First-principles data

* α-tellurium dioxide, lead atom occupying a tellurium lattice site (PbTe): HSE (remark: this charge state isn't settled) distance from the Pb atom to its nearest neighbour, O (charge -2) 2.29 Å, displacement of the Pb atom from the lattice site (charge -2) 0.38 Å
* reaction Hf(CH3O)(MeCp)2(CH3)(NH)* → Hf(CH3O)(MeCp)2(CH3)* + NH* on Hf/N-terminated HfN(100): harmonic transition-state theory on rev-vdW-DF2 (remark: this method missed its lab check on barriers) log10 of the forward rate constant in s⁻¹ (200 °C) -4.9, log10 of the forward rate constant in s⁻¹ (300 °C) -1.9, log10 of the forward rate constant in s⁻¹ (400 °C) 0.2, log10 of the backward rate constant in s⁻¹ (300 °C, per site at unit coverages) -0.6
* amorphous Ga-Zn oxide (Ga:Zn = 1:2), Zn atom (bonded to 4 O; 3.20 Å from the defect) at interstitial H (charge +1; as a hydroxyl; nearest metals Ga at 2.4 Å, Zn at 2.5 Å, Zn at 2.5 Å, Zn at 2.7 Å and Zn at 2.7 Å): r²SCAN (remark: not checked against measurements; a learned potential made the glass; includes a lasting rearrangement of the glass; without the cell's charged background, about 0.2 eV higher per unit of positive charge; with the core hole its sign may differ) initial-state Zn 1s binding-energy shift (relative to its element's mean in the defect-free film) 0.26 eV, initial-state Zn 1s binding-energy shift (relative to the same atom without the defect) -0.04 eV
* bare β-Ga2O3(010), ordered monolayer of the thiol C4H10S (R-SH → RS* + H*, R = butyl, H* on a surface anion), 2.91 molecules per nm², 2 per cell: rev-vdW-DF2 number of gauche bonds in the tails 0 per cell, mean number of bonds to the surface 1.5 per molecule, mean bond length from the molecule's S to the surface's Ga 2.33 Å
* amorphous In-Ga-Zn oxide (In:Ga:Zn = 2:3:1), In atom (bonded to 6 O at 2.09 to 2.61 Å), defect-free, quenched sample 7: r2SCAN with semicore states (remark: such values missed their lab check, which had only other elements; a learned potential made the glass) quadrupole coupling C_Q of ¹¹⁵In 196 MHz
* adsorbed CF2C(O)O on Ir(111) with preadsorbed F at 7.8 atoms/nm², cell cross-section 1.03 nm^2: rev-vdW-DF2 (remark: this method missed its lab check on clean surfaces) formation energy (against H2O(g), CH4(g), HF(g) and H2(g)) 4.14 eV, change in adsorption energy from the clean surface (positive if weaker) 0.15 eV
* near-interface Ge dangling bond (back bonds: 2 Ge, 1 O) in HfO2 on Ge(001), 0.4 Å into the Ge from interface 2, the lower (001) face of Ge against HfO2, total charge 0, reaction: Ge-H + H2O → Ge-OH + H2: r²SCAN (remark: one path at one site in one model; an end point may not be fully relaxed; may include a change elsewhere in the stack; more than one step, with one saddle converged; not checked against measurements) energy of the transition state relative to the neutral passivated site alone and H2O in the gas 0.11 eV
* 4H-SiC (P63mc), Ga on Si's site next to interstitial F, 4H polytype, charge -1, spin 1/2, on the hexagonal site of Si, about C1 symmetry, nucleus: F with 2 Si at 1.79 to 1.97 Å and 1 Ga at 1.95 Å, part of the defect, 2.25 Å from the atom with the most spin: PBEsol on HSE06 geometries (remark: this charge is never the stable one; in a test radical the isotropic part was over 25% off the all-electron value) isotropic ¹⁹F hyperfine coupling a 137 MHz, axial ¹⁹F hyperfine coupling b (A∥ = a + 2b) 106 MHz
* Ag at the Rh(111)/β-Si3N4(0001) coincidence interface, areal solute density 1/1.56 nm⁻², commensurate 25:3 surface cells, θ = 30°, ε(Si3N4) = 2%, 2%: RPBE (remark: the same calculation in r2SCAN missed its lab check; an idealized interface, with no sites tried inside the Si3N4; the fracture surfaces are metastable) Rice-Wang change in the work of separation per solute atom (negative if embrittling) (solute on the Rh fracture surface) -0.09 eV
* elementary step C2H5* → C2H4* + H* on the Al/Cu-terminated η2-CuAl(001) surface, with cell axes ordered b < c < a: harmonic transition-state theory on RPBE//rev-vdW-DF2 log10 of the forward rate constant in s⁻¹ (200 °C) -2.2, log10 of the forward rate constant in s⁻¹ (300 °C) 0.2, log10 of the forward rate constant in s⁻¹ (400 °C) 2.0, log10 of the backward rate constant in s⁻¹ (300 °C, per site at unit coverages) 2.6
* vanadium aluminum carbide (P63/mmc), lithium diffusing by the vacancy mechanism, Al-site substitutional–vacancy pair, vacancy also on the Al site: r²SCAN (remark: not checked against measurements; activation energies built on it missed their lab check) migration barrier (within the (001) plane) 0.89 eV, top of the highest hop in which the guest moves (above the lowest guest-vacancy pair) 0.84 eV
* aluminum nitride (F-43m), [100] tensile deformation with full transverse and shear relaxation: GGA-PBEsol (remark: not checked against measurements; in r2SCAN an instability sets in before the peak) engineering tensile strain at the peak stress 45 %
* gaseous Ni(PH3), name: (phosphine)nickel: PBE0-D3(BJ)//ωB97X-D3(BJ) (remark: not checked against measurements) anion vertical detachment energy (the anion is in loosely held pieces) 1.15 eV
* molybdenum disilicide (I4/mmm), cleavage along a (001) plane doped with Mn at Mo sites, C11b, Mn areal density 2.44 atoms/nm², i.e. 1 per 4 primitive cells of the cleavage plane, no net charge, cleavage between layers separated by 1.33 Å, symmetric Si termination: r²SCAN (remark: not checked against measurements) change in the relaxed work of separation per Mn atom (its segregation energy from the crystal to the new surface, negative if it embrittles) -0.61 eV, relative change in the relaxed work of separation (from the pure crystal's) -4.9 %, relaxed work of separation (both faces together) 4.69 J/m²
* N_O defect near the interface between amorphous HfO2 and the amorphous In3GaZn2O8 beneath it, 0.5 Å into the amorphous In3GaZn2O8 from interface 1, at a site bonded to 1 Ga + 1 Hf + 1 Zn, Fermi level at the VBM of amorphous In3GaZn2O8, against N2 molecules and O2 molecules: r²SCAN (remark: one site in one model; includes a wider rearrangement of the stack; not converged with the cell's size; not checked against measurements) formation energy (charge +5) 1.63 eV, formation energy (charge +3) 3.14 eV, formation energy (charge +2) 4.03 eV
* rutile tin dioxide, palladium atom occupying a tin lattice site (PdSn), charge +1, spin 1/2, about C2v symmetry, nucleus: O with 1 Pd at 1.95 Å and 2 Sn at 2.27 Å, with the most spin: r2SCAN on HSE06 geometries (remark: in a test radical the isotropic part was over 25% off the all-electron value) isotropic ¹⁷O hyperfine coupling a -55.2 MHz, axial ¹⁷O hyperfine coupling b (A∥ = a + 2b) -68.9 MHz
* gallium dangling bond bonded to three N with Si substituted for the gallium atom, near the interface of SiO2 on the polar faces of Al0.25Ga0.75N, in Al0.25Ga0.75N, 0.5 Å from the metal-polar Al0.25Ga0.75N(0001)/SiO2 interface (no. 1): HSE (remark: one site in one model) net spin moment (charge state 0) 0.00 μB, length of the Si atom's shortest bond, to N (charge state 0) 1.934 Å, intrinsic atomic orbital (IAO) charge of the Si atom (charge state 0) 0.72 e
* polar Pca2₁ phase of Hf0.5Zr0.5O2 with 12.5 cat.% Eu and compensating vacancies on 3.12% of O sites, relaxed lattice parameters and positions (zero stress), one Hf14Zr14Eu4O62 SQS, no configurational averaging: r2SCAN+rVV10 (remark: not checked against measurements) lattice constant a 5.271 Å, lattice constant b 5.090 Å, lattice constant c 5.141 Å
* amorphous In-Ga-Zn oxide (In:Ga:Zn = 1:2:1), Ga atom (bonded to 4 O; to 5 O without the defect; 3.48 Å from the defect) at interstitial H (charge -1; as H on metal; nearest metals Ga at 1.5 Å, Zn at 2.3 Å, Ga at 3.1 Å, Ga at 3.2 Å and Ga at 3.2 Å): LAK on r2SCAN geometries (remark: such values missed their lab check; a learned potential made the glass; usually not the lowest form at this charge) quadrupole coupling C_Q of ⁷¹Ga 24.7 MHz
* interstitial O near the HfO2/GaN(0001) interface, 1.0 Å into the amorphous HfO2 from interface 1, the Ga face, (0001), of GaN against HfO2, bonded to 2 Ga + 1 N at charge +2, bonded to 1 Ga + 2 Hf at charge -2: HISS (remark: one site in one model; the defect moves or rebonds away from this site; its depth differs with its charge; the same calculation in HSE06 missed its lab check) effective correlation energy U (charge +1) 0.00 eV
* TiC (Fm-3m), interstitial S, most stable site, S taken from S2 gas: r2SCAN+rVV10 on rescaled r2SCAN geometries (remark: not checked against measurements; the lowest interstitial has a host atom off its site, which may take a high barrier to reach; in the undisturbed crystal it would dissolve less, bind to vacancies much more strongly and perhaps move faster) solution energy (without zero-point energy) 2.34 eV, solution energy (with zero-point energy from r2SCAN) 2.39 eV
* a 6-atom Nb cluster on α-cristobalite SiO2(101) with 4.9 single silanols per nm², lowest form found, unreacted with the surface: rev-vdW-DF2 (remark: the same calculation in r2SCAN+rVV10 missed its lab check; rests on an intact structure that is metastable against reacting with the surface; the program warned about an electronic state) binding energy per atom against free atoms (positive if bound) 4.79 eV
* 5-atom Au cluster on TiN(111) capped by 1 ML F occupying the N sites of the following layer, unreacted with the surface: GGA-PBEsol (remark: the same calculation in r2SCAN+rVV10 missed its lab check; a larger cell may hold a lower, longer shape; the heaped form may be barely stable, or a saddle; an idealized termination) energy of the heaped or upright form less the flat-lying form 0.05 eV
* pristine Ta(110) surface, reaction NH3 → NH2* + H* (dissociative adsorption), periodic surface cell, 1.23 nm²: r2SCAN+rVV10 Bader charge of the reacting N atom at the transition state -1.27 e, Bader charge of the reacting H atom at the transition state 0.03 e
* grain boundary diffusion of H along the Σ5 (210)[001] symmetric tilt grain boundary in fcc Au: RPBE (remark: the same calculation in r2SCAN missed its lab check) segregation energy from its most stable site in bulk Au (negative if bound) -0.35 eV
* Ta at the (114)[1-10] Σ9 STGB of bcc W, occupying W lattice sites, 4.69 solutes per nm²: PBEsol + Landauer transport (remark: the same calculation in r2SCAN missed its lab check on pure metals' clean boundaries; may not be converged) specific resistance added to the clean boundary's -0.1 fΩ m², specific resistance 1.13 fΩ m², mean electron reflection probability 51.8 %, Landauer conductance per area 0.4587 ×10¹⁵ S/m²
* wurtzite GaN (P63mc), F on N's site next to a vacancy of Ga, charge +1, Cs symmetry: r²SCAN (remark: the ground state's spin is unsure) mean distance from F to 3 Ga neighbours (for the defect's F) 2.083 Å, net spin moment 2 μB
* monoclinic HfO2 (P21/c), Sn on Hf's site next to W on Hf's site, charge -1, spin 1/2, about C1 symmetry, nucleus: W with 7 O at 2.03 to 2.18 Å, part of the defect and with the most spin: PBEsol on HSE06 geometries (remark: transition-metal guests' couplings missed their lab check; this charge is never the stable one; may be spin-contaminated; the orbital term is left out, and may be large; the isotropic part lacks core polarization) axial ¹⁸³W hyperfine coupling b (A∥ = a + 2b) 14.8 MHz
* amorphous indium zinc oxide with an atomic In:Zn ratio of 2:1, In atom (bonded to 5 O at 2.08 to 2.24 Å), pristine, quenched model 4: r2SCAN with semicore states (remark: such values missed their lab check, which had only other elements; a learned potential made the glass) quadrupole coupling C_Q of ¹¹⁵In 343 MHz
* Si(100)-p(2×2) (clean, buckled dimers), band of the antisymmetric N-C stretch of CH3 bonded to N (mixed with the rock of CH3 bonded to N; the 2nd highest in wavenumber of 3 such; one mode per cell) at the reacting site after the step HfCp(NMe2)3 → Hf(C5H5)(NMe2)2* + NMe2*, supercell cross-section 1.2 nm²: GGA-PBEsol (remark: not checked against measurements; the product may have lower forms; rough, from few k-points) infrared intensity (per cell, summed over both in-plane directions) 7.8 km/mol
* interstitial-type O defect near the interface of a monoclinic HfO2(001) layer on non-crystalline SiO2, 0.3 Å into the monoclinic HfO2 from interface 2, bonded to 2 Si at charge +2, bonded to 2 Si at charge -2, Fermi level at the VBM of monoclinic HfO2, against O2 molecules: HISS (remark: one site in one model; the defect moves or rebonds away from this site; not checked against measurements) formation energy (charge +2) -2.71 eV, formation energy (charge 0) 0.86 eV, formation energy (charge -1) 4.18 eV, formation energy (charge -2) 6.98 eV
* fluorinated (-111) surface of monoclinic ZrO2 with 18.0 F atoms per nm², reaction Zr(NH3)* + NH3(g) → Zr(NH3)2* at a top Zr atom (originally bonded to 6 F; already out on the surface, 6.4 Å from its lattice site), rebuilt surface, 1.33 nm² simulation cell: rev-vdW-DF2//r2SCAN+rVV10 (remark: not checked against measurements; includes a rearrangement of the surface; the last uptake includes an O atom's return to its site; the surface has many rebuilt forms, and lower ones may exist; the surface is metastable, as it has a lower form) reaction energy of the ligand's uptake -1.58 eV